First-principles data

Calculations on copper substituting for silver (Cu_Ag) in cubic Sr-Ca-Ag-Bi compound SrCaAgBi (F-43m, No. 216) (site fraction 1/8) with r2SCAN yield a cell length a of 7.829 Å, an average distance from the dopant site to its 8 nearest neighbors of 3.363 Å and a volume change per atom of -0.499 %.
With r2SCAN, we obtain for the (100) facet of orthorhombic Hf-Au-Ga compound HfAu4Ga (Cmmm, No. 65) (4.9 Å thin film) an avg. NN distance rNN of 2.781 Å, a separation of the film's two opposite outermost atomic planes of 2.947 Å and a separation of the closest pair of atoms of 2.727 Å.
Calculations on the (10-11) facet of rhombohedral V-W-Mo compound VW8Mo4 (R-3m, No. 166) (3.8 Å thin film) with PBEsol yield a vacuum work function of 4.29 eV.
With r2SCAN, we obtain for mercury substituting for indium (Hg_In) (11-fold site) in tetragonal Sc-Au-In compound ScAuIn5 (P4/mmm, No. 123) (site fraction 1/20) (remark: doubtful) a ΔE_sub of -0.09 eV.
Calculations on a neutral zinc interstitial (Zn_i) in rhombohedral zinc aluminum telluride Zn3Al2Te6 (R3, No. 146) (supercell size: 33 atoms, reference: pure elements) with PET-MAD-S 1.6 (machine-learned potential) yield a formation enthalpy of 1.05 eV.
With PET-OMat-S (machine-learned potential), we obtain for a neutral interstitial carbon atom (C_i) in rhombohedral calcium hafnium niobium nitride Ca4HfNb3N8 (R-3m, No. 166) (supercell size: 32 atoms, reference: pure elements) a formation enthalpy of 3.91 eV.
With BEEF-vdW, we obtain for neutral aluminum on the copper site (Al_Cu) (11-fold site) in hexagonal Ti-Cu-Al compound TiCu3Al2 (P63/mmc, No. 194) (48-atom supercell) a N(E) within ~0.4 eV of EF of 0.468 states/eV per atom.
Calculations on aluminum substituting for germanium (Al_Ge) in trigonal Sc10Ge3Te3 (P31m, No. 157) (site fraction 1/9) with WC yield a N(E) within ~0.4 eV of EF of 0.830 states/eV per atom.
Calculations on LaYRu2Si2 (P4mm) with SCAN yield a N(E) within ~0.4 eV of EF of 0.594 states/eV per atom.
With r2SCAN, we obtain for neutral arsenic on the selenium site (As_Se) (site 1 of 2) in monoclinic GaY6As2Se3 (C2/m, No. 12) (supercell size: 36 atoms, reference: pure elements) a formation enthalpy of 0.63 eV.
With OFR2, we obtain for an atomically thin sheet of hexagonal tantalum telluride TaTe2 (P-6m2, No. 187) (1-layer) a N(E) within ~0.2 eV of EF of 0.918 states/eV per atom.
With r2SCAN, we obtain for the (010) facet of orthorhombic strontium calcium magnesium phosphide SrCaMgP2 (Cmc21, No. 36) (8.2 Å thin film) a surface energy σ of 0.94 J m⁻².
Calculations on the (010) facet of orthorhombic lanthanum chromium selenide LaCrSe3 (Pnma, No. 62) (7.9 Å thin film) with r2SCAN yield an ionization potential of 4.79 eV.
With r2SCAN, we obtain for Be substituting for Si (site 1 of 2) in SiO2 (P-1) (1 in 12) a cell length a of 4.880 Å, a cell length b of 7.402 Å, a lattice constant c of 7.416 Å, an average distance from the dopant site to its 4 nearest neighbors of 1.585 Å and a volume change per atom of 3.340 %.
With PET-MAD-S 1.6 (machine-learned potential), we obtain for neutral calcium on the bismuth site (Ca_Bi) in hexagonal calcium bismuth oxide Ca5Bi3O12 (P-62m, No. 189) (supercell size: 40 atoms, reference: pure elements) a formation enthalpy of -1.40 eV.
With MACE-MPA-0 (machine-learned potential), we obtain for monoclinic Nb-W-Mo compound Nb2WMo8 (C2/m, No. 12) a bulk elastic modulus of 300 GPa.